According to r2SCAN, Hf3Ti2As3 (P63/mcm) has an ε_2 at 0.5 eV excluding the intraband (Drude) term of 55, an ε_2 at 0.75 eV excluding the intraband (Drude) term of 46, an ε_2 at 1 eV excluding the intraband (Drude) term of 35, an ε_2 at 1.25 eV excluding the intraband (Drude) term of 29, an ε_2 at 1.5 eV excluding the intraband (Drude) term of 26 and an ε_2 at 2 eV excluding the intraband (Drude) term of 19.